Simulation summary

## WF6 adsorbed on bare RuO2(110), coverage 0.85 per nm², intact
r²SCAN+rVV10 results
remark: partly dissociated, with a bond stretched by over 18%; the slab's magnetism is unchecked; the slab's magnetism is probably much exaggerated
length of the shortest adsorbate-to-surface F-Ru bond: 2.00 angstrom
length of the shortest adsorbate-to-surface W-O bond: 1.95 angstrom
largest change in W-F bond length on adsorption: 0.363 angstrom